Task: estimate the r2SCAN+rVV10 result for ZrSnSe2S2 (Pmn21).
Answer: energy per unit area required to peel a layer from the bulk 16.4 meV Å⁻², E_exfol/atom 67 meV per atom and depth of the monolayer valence band maximum below the vacuum level 6.54 eV